Relaxed structures from a DFT study of interstitial W in Al7BN8 (Cm)

They can include metastable forms and reference structures, such as a clean host or a free molecule. Learned potentials proposed many of the starting structures, and made any amorphous part.

A periodic cell (Al42B6N48W, charge +4), relaxed in r2SCAN with forces of up to 0.32 eV/Å left:
97
Lattice="9.7657 0 0.0055 4.8829 -9.1373 0.0027 -0.0177 0 -10.5579" pbc="T T T"
Al 4.817 -3.115 -10.553
Al 9.838 -9.074 -10.451
Al 4.99 -6.116 -10.527
Al 9.777 -6.12 -10.544
N 12.889 -6.048 -10.498
N 7.929 -3.031 -10.515
Al 9.895 -3.031 -10.536
N 3.137 -0.034 -10.536
Al 7.399 -4.738 -9.754
N 5.579 -1.577 -9.666
Al 2.485 -1.522 -9.682
N 10.397 -1.489 -9.679
Al 7.347 -7.711 -9.622
N 5.469 -7.65 -9.612
N 10.392 -7.581 -9.582
Al 12.263 -7.531 -9.574
Al 2.435 -4.586 -9.626
N 10.3 -4.589 -9.622
N 5.54 -4.545 -9.607
W 7.181 -2.464 -8.555
N 8.183 -1.128 -7.986
Al 4.865 -4.648 -7.869
Al 10.068 -1.427 -7.876
N 7.928 -7.758 -7.796
Al 4.943 -7.59 -7.83
Al 9.832 -7.593 -7.82
N 2.991 -4.668 -7.795
Al 9.879 -4.545 -7.828
N 7.885 -4.424 -7.794
N 2.997 -1.414 -7.824
Al 4.844 -1.424 -7.846
N 12.798 -7.386 -7.747
N 5.752 -9.07 -6.963
N 10.429 -9.129 -6.978
Al 7.355 -6.179 -6.958
N 5.534 -6.074 -6.975
N 10.573 -6.071 -6.986
B 12.214 -6.061 -6.97
N 5.728 -3.072 -7.037
Al 2.479 -3.043 -6.966
N 10.391 -3.002 -6.995
B 7.336 -9.081 -6.94
Al 12.255 -8.95 -6.9
B 7.225 -3.473 -6.676
N 12.738 -6.084 -5.385
N 2.995 -0.018 -5.399
Al 4.866 -6.101 -5.253
N 8.021 -6.145 -5.267
N 7.845 -3.163 -5.346
Al 9.769 -3.063 -5.261
N 3.137 -3.047 -5.259
Al 4.886 -0.007 -5.251
Al 9.897 -6.106 -5.234
Al 4.982 -3.048 -5.2
Al 0.124 -0.009 -5.224
N 8.007 -0.032 -5.196
Al 7.37 -7.63 -4.362
Al 12.249 -7.627 -4.359
N 10.385 -4.556 -4.35
Al 2.495 -4.536 -4.367
Al 2.481 -1.563 -4.366
N 10.37 -1.567 -4.351
N 10.38 -7.656 -4.326
N 5.489 -7.591 -4.34
Al 7.378 -4.721 -4.324
N 5.505 -4.596 -4.338
Al 7.393 -1.562 -4.305
N 5.516 -1.51 -4.345
Al 4.986 -7.632 -2.567
Al 9.805 -7.591 -2.578
Al 4.958 -4.57 -2.567
Al 9.893 -4.623 -2.578
Al 9.846 -1.591 -2.57
Al 4.947 -1.549 -2.603
N 7.911 -7.572 -2.514
N 12.802 -7.607 -2.525
N 7.974 -4.933 -2.526
N 3.065 -4.397 -2.517
N 7.974 -1.787 -2.502
N 3.057 -1.67 -2.513
Al 7.435 -3.39 -1.813
N 10.685 -9.124 -1.653
B 7.363 -6.225 -1.743
N 5.718 -6.105 -1.715
N 10.458 -6.124 -1.69
Al 12.283 -5.971 -1.667
B 2.471 -3.06 -1.728
N 10.616 -3.09 -1.717
N 5.614 -3.021 -1.661
Al 2.478 -0.055 -1.703
N 0.636 -0.038 -1.733
B 12.169 -8.537 -1.586
Al 7.043 -1.401 -0.642
N 12.764 -8.928 -0.269
N 7.901 -6.212 -0.145
N 2.987 -3.068 -0.111
Al 4.882 -9.128 -0.011

A periodic cell (Al42B6N48W, charge +2, atomic moments summing to 1.6 μB), relaxed in r2SCAN with forces of up to 0.14 eV/Å left:
97
Lattice="9.7657 0 0.0055 4.8829 -9.1373 0.0027 -0.0177 0 -10.5579" pbc="T T T"
Al 5.001 -6.109 -10.54
Al 9.758 -6.123 -10.536
N 12.879 -6.103 -10.478
N 8.023 -3.072 -10.542
Al 9.879 -3.049 -10.536
N 3.13 -0.009 -10.537
Al 4.995 -0.035 -10.531
Al 2.457 -4.511 -9.837
N 5.476 -7.663 -9.671
Al 7.334 -7.661 -9.692
Al 12.239 -7.67 -9.696
N 5.55 -4.561 -9.707
Al 7.399 -4.577 -9.707
Al 2.482 -1.48 -9.651
N 10.356 -7.623 -9.597
N 10.37 -4.607 -9.605
N 5.473 -1.577 -9.608
Al 7.356 -1.618 -9.641
N 10.372 -1.519 -9.616
N 3.33 -4.031 -8.166
N 12.909 -7.937 -7.936
Al 5.037 -7.69 -7.888
Al 9.624 -7.744 -7.9
Al 9.723 -4.558 -7.86
Al 5.242 -4.483 -7.918
Al 9.832 -1.58 -7.854
N 7.775 -7.755 -7.81
N 7.815 -4.488 -7.801
N 7.934 -1.805 -7.797
Al 4.925 -1.521 -7.846
N 3.021 -1.28 -7.782
B 2.925 -5.136 -7.557
N 10.424 -9.126 -6.975
N 10.154 -6.175 -6.958
N 5.429 -6.092 -6.992
Al 7.328 -6.126 -6.954
B 7.342 -3.072 -6.974
N 10.427 -3.102 -6.986
N 5.739 -2.996 -6.964
Al 7.37 -0.284 -6.969
N 0.801 -0.055 -6.987
B 2.412 -0.007 -6.998
Al 2.47 -2.832 -6.948
W 12.01 -6.718 -6.676
N 7.872 -3.083 -5.382
N 2.969 -0.011 -5.39
N 3.113 -3.079 -5.256
Al 9.761 -3.083 -5.253
Al 4.94 -6.113 -5.186
N 7.869 -6.12 -5.199
Al 4.995 -3.057 -5.234
Al 0.11 -0.038 -5.239
Al 4.858 -0.024 -5.249
N 7.977 -0.02 -5.242
Al 9.689 -6.114 -5.11
N 12.814 -6.187 -4.967
N 10.371 -1.583 -4.351
N 10.369 -7.656 -4.327
N 5.473 -7.649 -4.32
Al 7.332 -7.642 -4.316
N 5.478 -4.583 -4.326
Al 7.339 -4.597 -4.316
N 10.355 -4.586 -4.331
Al 2.47 -4.522 -4.262
Al 2.485 -1.563 -4.349
N 5.492 -1.512 -4.349
Al 7.369 -1.548 -4.333
Al 12.243 -7.793 -4.123
Al 4.953 -1.55 -2.571
Al 9.837 -1.542 -2.569
Al 4.969 -7.665 -2.533
Al 9.817 -7.631 -2.526
N 7.915 -7.514 -2.503
N 7.919 -4.725 -2.5
Al 4.95 -4.566 -2.549
Al 9.83 -4.598 -2.538
N 3.036 -4.444 -2.465
N 3.039 -1.659 -2.54
N 7.925 -1.429 -2.515
N 12.819 -7.812 -2.382
N 5.702 -6.113 -1.734
B 7.341 -6.114 -1.718
N 10.436 -6.116 -1.69
Al 12.274 -6.116 -1.67
N 5.551 -3.052 -1.714
Al 7.386 -3.069 -1.7
N 10.588 -3.063 -1.727
B 2.466 -3.029 -1.727
B 7.348 -0.054 -1.663
N 0.668 -0.044 -1.702
Al 2.503 -0.033 -1.7
N 5.705 -0.026 -1.717
N 2.985 -2.992 -0.202
N 7.889 -6.127 -0.129
N 7.854 -0.078 -0.117
Al 4.888 -3.054 -0.011
Al 9.757 -0.042 0.003

A periodic cell (Al42B6N48W), relaxed in r2SCAN with forces of up to 0.44 eV/Å left:
97
Lattice="9.7657 0 0.0055 4.8829 -9.1373 0.0027 -0.0177 0 -10.5579" pbc="T T T"
Al 4.903 -9.091 -10.538
N 8.032 -9.116 -10.531
Al 9.914 -9.103 -10.54
N 12.912 -6.054 -10.525
Al 5.015 -6.035 -10.519
Al 9.759 -6.04 -10.549
Al 4.867 -2.991 -10.542
N 8.035 -3.013 -10.534
Al 9.897 -3.028 -10.541
Al 2.487 -1.554 -9.802
Al 7.395 -7.573 -9.693
N 10.397 -7.55 -9.673
Al 12.254 -7.55 -9.673
N 5.588 -1.489 -9.689
Al 7.435 -1.505 -9.665
N 5.501 -7.588 -9.601
Al 2.51 -4.562 -9.632
N 10.39 -4.557 -9.619
N 5.48 -4.486 -9.607
Al 7.367 -4.471 -9.628
N 10.382 -1.477 -9.637
N 3.39 -2.28 -8.295
N 8.051 -7.295 -7.961
Al 4.8 -7.46 -7.872
Al 9.925 -7.549 -7.889
Al 9.837 -4.517 -7.851
Al 5.134 -1.559 -7.906
N 12.705 -7.468 -7.809
N 3.015 -4.839 -7.761
Al 4.914 -4.504 -7.838
N 7.94 -4.307 -7.789
N 7.902 -1.615 -7.793
Al 9.846 -1.489 -7.842
B 2.901 -1.109 -7.655
N 10.405 -9.107 -6.978
Al 12.286 -9.113 -6.953
N 5.266 -9.01 -6.954
B 12.199 -6.097 -7.008
N 5.538 -6.029 -6.98
N 10.582 -6.045 -6.987
Al 7.376 -5.865 -6.972
Al 2.492 -3.23 -6.966
N 5.773 -3.035 -6.97
B 7.371 -2.994 -6.994
N 10.438 -3.012 -6.984
W 7.241 -8.736 -6.814
N 12.757 -6.087 -5.37
N 7.902 -2.998 -5.367
Al 4.882 -6.051 -5.254
N 3.151 -3.036 -5.258
Al 9.784 -2.997 -5.261
Al 9.843 -9.112 -5.199
N 12.801 -9.102 -5.18
Al 9.892 -6.051 -5.243
N 8.002 -6.044 -5.238
Al 5.031 -3.019 -5.243
Al 4.867 -9.074 -5.139
N 7.971 -9.046 -4.976
Al 2.51 -4.534 -4.361
N 10.395 -4.504 -4.354
N 10.386 -7.571 -4.317
Al 12.243 -7.587 -4.312
N 5.496 -7.539 -4.309
N 5.518 -4.56 -4.341
Al 7.394 -4.534 -4.341
Al 2.512 -1.558 -4.314
N 5.517 -1.498 -4.324
Al 7.376 -1.483 -4.318
N 10.388 -1.488 -4.345
Al 7.377 -7.455 -4.196
Al 4.972 -4.52 -2.567
Al 9.851 -4.537 -2.577
N 3.059 -4.436 -2.551
Al 4.965 -1.511 -2.557
Al 9.86 -1.477 -2.554
N 12.817 -7.704 -2.487
Al 4.958 -7.575 -2.529
Al 9.859 -7.551 -2.543
N 7.939 -4.644 -2.513
N 3.05 -1.645 -2.499
N 7.947 -1.357 -2.494
N 7.944 -7.401 -2.422
N 5.574 -9.095 -1.701
Al 7.413 -9.106 -1.704
N 10.608 -9.099 -1.738
B 12.251 -9.099 -1.708
N 5.721 -6.042 -1.71
B 7.365 -6.031 -1.674
N 10.448 -6.035 -1.7
Al 12.285 -6.046 -1.687
B 2.486 -3.049 -1.743
N 5.564 -3.016 -1.7
Al 7.401 -3.006 -1.688
N 10.596 -3.017 -1.744
N 2.987 -3.073 -0.252
N 12.8 -9.089 -0.121
N 7.873 -6.01 -0.127

A periodic cell (Al42B6N48W, charge -2), relaxed in r2SCAN with forces of up to 0.36 eV/Å left:
97
Lattice="9.7657 0 0.0055 4.8829 -9.1373 0.0027 -0.0177 0 -10.5579" pbc="T T T"
Al 4.971 -6.099 -10.536
Al 9.742 -6.137 -10.535
N 12.856 -6.114 -10.501
N 7.978 -3.058 -10.517
Al 9.842 -3.072 -10.535
Al 4.973 -0.044 -10.536
N 5.471 -7.66 -9.693
Al 7.335 -7.666 -9.745
Al 12.233 -7.653 -9.666
Al 2.442 -4.553 -9.739
N 5.537 -4.575 -9.679
Al 2.467 -1.509 -9.707
N 10.343 -7.643 -9.591
Al 7.386 -4.56 -9.635
N 10.333 -4.613 -9.614
N 5.447 -1.588 -9.604
Al 7.331 -1.596 -9.617
N 10.348 -1.53 -9.639
N 3.353 -3.843 -8.22
N 12.893 -7.953 -7.944
Al 9.627 -7.777 -7.865
Al 4.998 -7.661 -7.904
N 7.771 -7.737 -7.89
Al 5.105 -4.515 -7.89
Al 9.802 -1.567 -7.866
N 2.975 -1.254 -7.857
Al 9.803 -4.6 -7.824
N 7.863 -4.464 -7.767
N 7.904 -1.784 -7.783
Al 4.879 -1.56 -7.834
B 2.85 -4.999 -7.589
B 7.285 -9.126 -7.08
N 5.492 -6.109 -6.984
B 7.339 -3.097 -6.98
N 10.409 -3.066 -6.987
N 5.739 -3.038 -6.96
N 0.756 -0.038 -7.036
N 10.057 -6.218 -6.942
Al 7.374 -6.136 -6.941
Al 2.464 -2.806 -6.945
Al 7.331 -0.234 -6.943
N 5.495 -0.053 -6.949
W 12.049 -6.51 -6.775
N 7.797 -9.123 -5.597
N 7.883 -3.094 -5.359
Al 0.121 -0.032 -5.258
N 7.856 -6.158 -5.151
Al 4.949 -6.12 -5.192
Al 4.989 -3.057 -5.233
Al 9.774 -3.075 -5.249
N 3.114 -3.007 -5.234
Al 4.777 -0.032 -5.191
N 7.984 -0.043 -5.223
Al 9.685 -6.147 -5.118
N 12.844 -6.178 -4.937
N 10.382 -1.571 -4.355
N 5.489 -7.656 -4.319
N 10.371 -7.66 -4.329
N 5.476 -4.581 -4.318
Al 7.337 -4.614 -4.301
N 10.35 -4.596 -4.339
Al 2.481 -4.508 -4.302
Al 7.374 -1.555 -4.321
N 5.511 -1.537 -4.344
Al 2.538 -1.423 -4.284
Al 7.389 -7.764 -4.241
Al 12.237 -7.77 -4.165
Al 9.709 -7.713 -2.562
Al 9.86 -1.555 -2.573
Al 4.842 -1.494 -2.595
Al 4.983 -7.656 -2.542
N 7.896 -4.653 -2.482
Al 9.806 -4.633 -2.543
N 3.002 -4.508 -2.48
Al 4.908 -4.546 -2.547
N 2.956 -1.87 -2.458
N 7.936 -1.425 -2.498
N 12.822 -7.83 -2.396
N 7.839 -7.302 -2.394
Al 2.565 -0.033 -1.891
N 10.399 -6.167 -1.702
Al 12.24 -6.154 -1.687
N 5.654 -6.07 -1.718
B 7.322 -6.046 -1.687
B 2.442 -3.108 -1.709
N 10.53 -3.112 -1.718
N 5.507 -3.021 -1.711
Al 7.346 -3.03 -1.685
N 0.686 -0.045 -1.72
N 5.731 -0.04 -1.692
B 7.348 -0.05 -1.664
N 2.943 -3.067 -0.196
N 7.875 -6.076 -0.082
N 7.862 -0.068 -0.104
N 3.127 -0.027 -0.062
Al 4.844 -3.078 0.004
Al 9.767 -0.041 -0.018

A periodic cell (Al42B6N48W, charge -4, atomic moments summing to 1.4 μB), relaxed in r2SCAN with forces of up to 0.30 eV/Å left:
97
Lattice="9.7657 0 0.0055 4.8829 -9.1373 0.0027 -0.0177 0 -10.5579" pbc="T T T"
N 7.988 -9.133 -10.545
Al 2.506 -4.58 -9.78
Al 7.38 -4.583 -9.772
N 10.411 -4.583 -9.755
N 10.36 -7.578 -9.669
Al 12.249 -7.56 -9.705
N 5.49 -4.572 -9.695
Al 2.495 -1.493 -9.683
N 5.477 -1.535 -9.682
Al 7.374 -1.544 -9.729
N 10.405 -1.496 -9.719
Al 7.363 -7.656 -9.638
N 5.483 -7.649 -9.649
N 8.085 -4.882 -8.082
Al 9.932 -4.644 -7.971
N 8.099 -1.208 -8.044
Al 4.934 -7.59 -7.876
Al 9.825 -7.63 -7.894
N 12.795 -7.423 -7.881
N 2.984 -4.684 -7.942
Al 4.88 -4.62 -7.927
Al 4.889 -1.484 -7.914
Al 9.938 -1.447 -7.932
N 7.919 -7.819 -7.798
N 2.986 -1.386 -7.831
W 7.523 -3.041 -7.179
N 10.595 -6.125 -7.079
B 12.237 -6.098 -7.115
N 5.372 -3.051 -7.12
N 10.4 -3.054 -7.093
N 5.734 -9.103 -7.024
Al 12.289 -9.022 -6.973
Al 7.388 -6.168 -6.981
N 5.542 -6.087 -7.008
Al 2.537 -3.081 -7.004
B 2.474 0 -7.021
N 5.554 0 -7.032
N 12.742 -6.063 -5.667
N 3.03 -0.033 -5.432
Al 5.018 -9.127 -5.278
Al 9.802 -9.121 -5.293
N 8.055 -6.169 -5.256
Al 9.944 -6.099 -5.3
N 3.147 -3.093 -5.253
Al 9.83 -3.06 -5.263
Al 5.096 -3.046 -5.291
B 7.773 -3.022 -5.309
N 12.916 -9.007 -5.22
Al 4.822 -6.092 -5.249
Al 7.409 -7.653 -4.371
N 5.549 -7.607 -4.392
N 10.429 -7.629 -4.386
N 5.509 -4.604 -4.365
N 10.463 -4.586 -4.406
Al 2.539 -1.585 -4.385
N 10.441 -1.513 -4.402
Al 12.356 -7.421 -4.286
Al 2.603 -4.683 -4.319
N 5.478 -1.461 -4.341
Al 7.367 -4.772 -4.223
Al 7.358 -1.282 -4.196
N 8.153 -3.05 -3.919
Al 9.82 -4.578 -2.651
Al 4.865 -7.573 -2.636
Al 9.878 -7.613 -2.609
Al 4.875 -4.629 -2.617
Al 4.947 -1.538 -2.569
Al 9.772 -1.493 -2.638
N 7.959 -7.572 -2.55
N 3.037 -1.606 -2.53
N 12.746 -7.862 -2.412
N 7.919 -4.947 -2.414
N 3.004 -4.232 -2.439
N 7.883 -1.223 -2.374
Al 12.338 -6.06 -1.919
Al 7.444 -3.079 -1.94
N 5.528 -9.111 -1.765
N 10.463 -6.083 -1.778
N 5.573 -3.084 -1.786
B 2.463 -2.975 -1.756
N 10.557 -3.005 -1.791
Al 7.364 -9.136 -1.726
B 12.254 -9.115 -1.653
B 7.374 -6.177 -1.698
N 5.72 -6.14 -1.736
N 5.655 0 -1.726
N 7.885 -6.18 -0.153
N 12.74 -9.107 -0.104
Al 9.785 -6.093 -0.078
N 12.907 -6.085 -0.077
Al 4.926 -3.054 -0.06
N 8.023 -3.059 -0.098
N 3.021 -2.994 -0.135
Al 9.887 -3.034 -0.057
Al 9.876 -9.125 -0.007
Al 14.631 -9.131 -0.045
Al 5.002 -6.118 -0.029

A periodic cell (Al42B6N48W, charge +6), relaxed in r2SCAN with forces of up to 0.64 eV/Å left:
97
Lattice="9.7657 0 0.0055 4.8829 -9.1373 0.0027 -0.0177 0 -10.5579" pbc="T T T"
N 7.981 -9.08 -10.551
Al 9.71 -6.058 -10.537
Al 9.722 -0.029 -10.548
N 7.993 -3.031 -10.344
Al 7.137 -1.39 -9.865
Al 2.677 -4.616 -9.766
Al 2.714 -1.499 -9.772
Al 7.156 -4.645 -9.738
N 5.334 -1.535 -9.658
N 5.449 -7.689 -9.589
Al 7.326 -7.647 -9.605
Al 12.211 -7.571 -9.623
N 10.335 -7.547 -9.593
N 5.337 -4.558 -9.645
N 10.386 -4.53 -9.589
N 10.418 -1.572 -9.59
W 8.869 -2.922 -8.578
N 7.988 -1.436 -8.055
Al 4.836 -4.598 -7.855
N 2.951 -4.543 -7.938
N 2.997 -1.571 -7.946
Al 9.808 -7.68 -7.832
Al 4.915 -7.55 -7.831
Al 10.843 -4.777 -7.82
N 7.772 -4.301 -7.753
Al 4.893 -1.537 -7.846
Al 1.147 -1.274 -7.82
N 7.913 -7.659 -7.71
N 12.783 -7.527 -7.719
N 10.399 -3.016 -7.125
N 5.512 -6.037 -6.987
Al 2.66 -3.05 -6.951
N 5.519 -0.067 -6.995
Al 7.351 -0.012 -6.951
N 5.801 -8.916 -6.879
N 10.66 -6.289 -6.885
Al 7.349 -6.042 -6.926
N 5.598 -3.087 -6.943
B 7.285 -8.629 -6.684
B 12.16 -6.558 -6.708
B 7.027 -3.356 -6.667
N 7.872 -9.043 -5.361
N 12.749 -6.19 -5.367
N 7.775 -3.095 -5.405
Al 9.712 -3.061 -5.307
N 7.981 -0.053 -5.252
Al 4.954 -9.116 -5.199
Al 9.773 -9.133 -5.239
Al 4.884 -6.111 -5.236
N 7.976 -6.067 -5.224
Al 9.835 -6.128 -5.193
N 3.084 -3.051 -5.231
Al 4.936 -3.05 -5.142
Al 2.457 -4.581 -4.38
N 10.347 -4.549 -4.416
N 10.339 -1.562 -4.422
Al 2.453 -1.524 -4.379
Al 12.233 -7.714 -4.291
N 5.481 -7.595 -4.312
N 10.364 -7.649 -4.313
Al 7.35 -7.534 -4.269
N 5.468 -4.605 -4.328
Al 7.33 -4.634 -4.269
N 5.466 -1.5 -4.337
Al 7.325 -1.508 -4.324
Al 4.957 -4.581 -2.557
Al 9.818 -4.603 -2.619
N 3.042 -4.451 -2.567
N 3.044 -1.647 -2.565
Al 4.965 -1.516 -2.561
Al 9.809 -1.499 -2.626
N 12.788 -7.765 -2.499
Al 4.936 -7.645 -2.548
Al 9.822 -7.588 -2.545
N 7.908 -7.461 -2.47
N 7.916 -4.699 -2.462
N 7.91 -1.416 -2.494
B 2.489 -3.051 -1.962
N 10.619 -3.047 -1.924
Al 7.358 -9.128 -1.723
N 10.579 -9.12 -1.716
B 12.2 -9.086 -1.728
N 5.7 -6.111 -1.714
B 7.312 -6.127 -1.709
N 10.408 -6.063 -1.682
Al 12.242 -6.108 -1.727
Al 7.416 -3.053 -1.703
N 5.571 -3.049 -1.695
N 0.643 -0.036 -1.698
N 2.891 -3.058 -0.244
Al 10.619 -3.059 -0.15
N 12.727 -9.088 -0.149
N 7.831 -6.101 -0.069
Al 4.836 -3.057 -0.057
Al 9.846 -9.045 -0.004
Al 4.983 -6.176 -0.001
N 12.897 -6.146 -0.003

A periodic cell (Al42B6N48W, charge -3, atomic moments summing to 0.8 μB), relaxed in r2SCAN with forces of up to 0.35 eV/Å left:
97
Lattice="9.7657 0 0.0055 4.8829 -9.1373 0.0027 -0.0177 0 -10.5579" pbc="T T T"
N 3.11 0.001 -10.55
Al 2.499 -4.581 -9.781
Al 7.373 -4.647 -9.807
Al 7.367 -1.474 -9.775
N 10.369 -7.587 -9.665
Al 12.255 -7.548 -9.701
N 5.497 -4.574 -9.689
N 10.401 -4.587 -9.747
Al 2.488 -1.492 -9.684
N 5.487 -1.534 -9.677
N 10.397 -1.49 -9.712
Al 7.37 -7.667 -9.636
N 5.492 -7.64 -9.644
N 8.063 -4.854 -8.083
N 8.076 -1.25 -8.052
Al 9.933 -4.644 -7.96
Al 4.936 -7.59 -7.872
Al 9.827 -7.636 -7.889
N 12.796 -7.434 -7.876
N 2.967 -4.691 -7.938
Al 4.86 -4.633 -7.927
Al 4.872 -1.479 -7.913
Al 9.936 -1.452 -7.923
N 7.92 -7.815 -7.796
N 2.973 -1.386 -7.832
W 7.475 -3.047 -7.264
N 10.587 -6.128 -7.073
B 12.23 -6.104 -7.109
N 5.342 -3.057 -7.131
N 10.381 -3.057 -7.064
N 5.727 -9.105 -7.022
Al 12.285 -9.037 -6.975
Al 7.383 -6.17 -6.98
N 5.539 -6.085 -7.005
Al 2.526 -3.081 -7
B 2.47 -0.001 -7.018
N 5.553 -0.007 -7.031
N 12.742 -6.069 -5.657
B 7.729 -3.015 -5.441
N 3.03 -0.027 -5.431
Al 5.024 -9.123 -5.273
Al 9.805 -9.127 -5.293
N 8.053 -6.135 -5.252
Al 9.946 -6.101 -5.293
N 3.136 -3.09 -5.25
Al 5.065 -3.045 -5.299
N 12.918 -9.04 -5.222
Al 4.827 -6.086 -5.245
Al 9.837 -3.059 -5.226
N 5.554 -7.6 -4.395
Al 7.415 -7.639 -4.377
N 10.433 -7.635 -4.387
N 5.527 -4.588 -4.374
N 10.465 -4.591 -4.392
Al 2.538 -1.577 -4.381
N 10.441 -1.508 -4.388
Al 12.359 -7.44 -4.3
Al 2.604 -4.68 -4.316
N 5.492 -1.473 -4.345
Al 7.374 -4.759 -4.189
Al 7.364 -1.295 -4.171
N 8.145 -3.043 -4.079
Al 4.874 -7.558 -2.641
Al 9.89 -7.619 -2.61
N 7.969 -7.545 -2.553
Al 4.867 -4.631 -2.625
Al 9.858 -4.587 -2.627
Al 4.941 -1.546 -2.572
Al 9.804 -1.477 -2.618
N 3.035 -1.599 -2.528
N 12.755 -7.882 -2.431
N 7.945 -4.893 -2.393
N 2.996 -4.227 -2.438
N 7.905 -1.271 -2.361
Al 12.355 -6.071 -1.922
Al 7.425 -3.08 -1.866
N 5.54 -9.092 -1.762
N 10.481 -6.097 -1.772
N 5.565 -3.088 -1.778
N 10.543 -3.002 -1.774
Al 7.375 -9.118 -1.729
B 12.261 -9.127 -1.662
B 7.39 -6.168 -1.701
N 5.742 -6.126 -1.737
B 2.465 -2.972 -1.743
N 5.669 -0.013 -1.729
N 7.905 -6.197 -0.16
N 12.761 -9.081 -0.119
Al 9.805 -6.106 -0.074
N 12.913 -6.081 -0.079
Al 4.921 -3.055 -0.052
N 3.018 -2.994 -0.131
Al 4.887 -9.116 -0.048
Al 9.875 -9.126 -0.01
Al 5.005 -6.117 -0.032
N 7.995 -3.056 -0.013
Al 9.878 -3.032 -0.034

A periodic cell (Al42B6N48W, charge -1, atomic moments summing to 0.8 μB), relaxed in r2SCAN with forces of up to 0.31 eV/Å left:
97
Lattice="9.7657 0 0.0055 4.8829 -9.1373 0.0027 -0.0177 0 -10.5579" pbc="T T T"
Al 7.379 -4.628 -9.818
Al 7.379 -1.466 -9.817
Al 2.5 -4.584 -9.715
N 5.5 -4.564 -9.692
N 10.408 -4.591 -9.729
Al 2.5 -1.509 -9.715
N 5.5 -1.526 -9.691
N 10.408 -1.501 -9.728
N 5.488 -7.65 -9.646
Al 7.37 -7.682 -9.641
N 10.372 -7.578 -9.644
Al 12.253 -7.547 -9.639
N 8.069 -4.833 -8.081
N 8.071 -1.259 -8.079
Al 4.945 -7.597 -7.876
Al 9.827 -7.632 -7.873
N 2.977 -4.705 -7.858
Al 4.878 -4.617 -7.928
Al 9.938 -4.64 -7.943
Al 4.879 -1.474 -7.927
Al 9.939 -1.452 -7.942
N 2.978 -1.387 -7.857
N 7.92 -7.815 -7.802
N 12.802 -7.416 -7.798
W 7.5 -3.046 -7.229
N 5.372 -3.045 -7.131
N 10.376 -3.046 -7.067
N 5.727 -9.105 -7.03
B 7.346 -9.135 -7.034
Al 12.276 -9.062 -6.996
Al 7.393 -6.169 -7
N 5.549 -6.082 -7.03
N 10.609 -6.122 -7.028
B 12.228 -6.095 -7.032
Al 2.515 -3.047 -7.013
N 5.549 -0.009 -7.03
N 12.777 -6.071 -5.431
B 7.725 -3.045 -5.394
N 3.012 -0.021 -5.436
Al 5.023 -9.129 -5.285
N 12.913 -9.085 -5.254
Al 4.895 -6.091 -5.309
N 8.03 -6.142 -5.257
Al 9.907 -6.099 -5.283
N 3.141 -3.046 -5.277
Al 5.074 -3.045 -5.301
Al 4.895 -0.002 -5.308
Al 9.81 -3.045 -5.243
N 5.522 -7.586 -4.389
Al 7.398 -7.645 -4.387
N 10.403 -7.642 -4.387
Al 12.28 -7.584 -4.384
N 5.485 -4.618 -4.352
N 10.436 -4.581 -4.395
Al 2.531 -4.536 -4.393
Al 2.531 -1.556 -4.393
N 5.485 -1.473 -4.351
N 10.435 -1.508 -4.395
Al 7.352 -4.777 -4.192
Al 7.352 -1.315 -4.192
N 8.12 -3.047 -4.012
N 12.82 -7.66 -2.557
Al 4.962 -7.623 -2.614
N 7.939 -7.571 -2.56
Al 9.846 -7.606 -2.611
Al 4.96 -4.569 -2.579
Al 9.812 -4.595 -2.633
Al 4.959 -1.522 -2.578
Al 9.812 -1.496 -2.632
N 3.05 -4.424 -2.538
N 3.047 -1.669 -2.538
N 7.914 -4.916 -2.399
N 7.914 -1.177 -2.398
Al 7.45 -3.046 -1.903
N 5.559 -9.133 -1.754
N 10.442 -6.095 -1.753
B 2.471 -3.047 -1.778
N 5.591 -3.045 -1.77
N 10.575 -3.045 -1.798
N 10.581 -9.1 -1.743
B 12.254 -9.054 -1.693
B 7.371 -6.177 -1.696
N 5.699 -6.127 -1.746
Al 12.274 -6.064 -1.727
Al 2.508 -0.029 -1.732
N 12.763 -9.031 -0.157
N 7.88 -6.2 -0.16
N 3.026 -3.047 -0.169
N 8.016 -3.046 -0.057
Al 4.894 -9.125 -0.046
Al 9.894 -9.11 -0.009
Al 5.012 -6.119 -0.012
Al 9.777 -6.104 -0.044
N 12.913 -6.082 -0.001
Al 4.934 -3.046 -0.049
Al 9.899 -3.046 -0.044
N 3.147 -0.01 -0.006
